Calculated properties

amorphous Ga-Zn-O with Ga:Zn = 1:5, Zn atom (bonded to 4 O at 1.93 to 2.03 Å) (the higher in coupling of 2 such), quenched structure 3, no defects; LAK on r²SCAN geometries (remark: such values missed their lab check; a learned potential made the glass); electric quadrupole interaction constant C_Q(⁶⁷Zn): 21.5 MHz
hexafluoroacetylacetone (enol) adsorbed on Ge(100)-(2×1), with one OH and one H on each dimer, and every OH on the same side of the row, molecular adsorption, coverage 0.78 nm⁻²; RPBE-D3//r²SCAN+rVV10 (remark: not checked against measurements; at best metastable, as a reacted form is lower in r2SCAN+rVV10); adsorbate binding energy Eb (more negative = stronger binding): -0.50 eV
bare (010) face of beta-Ga2O3, Si atom (in H5Si2; bonded to 2 H and Si, and to O of the surface) of reacted Si2H6 (split into H5Si2 (on O) and H (on Ga)), coverage 0.73 × 10¹⁴ cm⁻²; r²SCAN+rVV10 (remark: the surface is metastable, as it has a lower form; other products may be lower); Si-H bond distance: 1.49 angstrom; silicon–silicon bond length: 2.34 angstrom; adsorbate–substrate bond distance d(Si–O): 1.66 angstrom; height relative to the topmost heavy atom of the surface before adsorption: 1.5 angstrom
Mo (Im-3m), Mg-N pair (Mg on Mo's site and interstitial N), 108-site supercell, 2.25 Å apart, sharing 4 host neighbours, N beside 5 Mo; RPBE on rescaled r²SCAN geometries (remark: not checked against measurements; the interaction reaches far, so further shells and periodic images may matter); binding energy (positive for attraction): 0.428 eV
hydroxylated bixbyite In2O3(111) substrate with 3.4 × 10¹⁴ bridging OH groups/cm², surface O atom (bonded to Mo of the adsorbate; 3.5 Å above the adsorbate-free surface's top heavy atom) beside reacted MoF6 (split into F5MoO (with O from the slab, on In) and F (on In)), coverage 0.56 × 10¹⁴ cm⁻²; HSE06 ΔSCF on r²SCAN+rVV10 geometries (remark: its lab check passed, but had no case like this; other products may be lower; less sure, as electrons probably drifted into a level that the hole pulls down); O 1s BE (vs. E_vac of the adsorbate-free surface, one-point calibration to experiment): 536.81 eV; O 1s BE shift from the substrate signal: 2.98 eV
amorphous InGaZnO_x (In/Ga/Zn molar ratio 2/3/1), O atom (bonded to 1 In, 1 Ga and 1 Zn; 3.68 Å from the defect) at an O vacancy (charge +2; the missing O was bonded to 4 In; nearest metals In at 2.0 Å, In at 2.3 Å, In at 2.3 Å, In at 2.4 Å and Ga at 3.8 Å); LAK on r²SCAN geometries (remark: such values missed their lab check; a learned potential made the glass; includes a lasting rearrangement of the glass); ¹⁷O quadrupolar coupling constant C_Q: 4.10 MHz
amorphous In-Ga-O with In:Ga = 1:2, O atom (neighbours Ga at 1.89 Å (which has 4 O), Ga at 1.89 Å (3 O), In at 2.18 Å (5 O); 2.8 Å from the defect) at interstitial H (charge -1; as H on metal; nearest metals Ga at 1.6 Å, Ga at 2.2 Å, Ga at 2.6 Å, In at 2.8 Å and Ga at 3.1 Å); DFT-r2SCAN (remark: such values missed their lab check; a learned potential made the glass; usually not the lowest form at this charge); ¹⁷O quadrupolar coupling constant C_Q: 3.53 MHz; EFG tensor asymmetry: 0.37
cubic SrTiO3 (STO) (Pm-3m), mode I cleavage on (111), cubic perovskite, a cut that splits one atomic plane's atoms between the two sides, O outermost on one side and Sr and O on the other; DFT-r2SCAN (remark: in r2SCAN the structure is unstable, or nearly so, even before it's strained; this cut was chosen for its relaxed work, and a flat one may break fewer bonds); rigid decohesion energy at an opening of 1.4 Å: 3.819 J m-2; rigid decohesion energy at an opening of 1.9 Å: 4.578 J m-2; rigid decohesion energy at an opening of 2.6 Å: 5.091 J m-2; rigid decohesion energy at an opening of 3.6 Å: 5.347 J m-2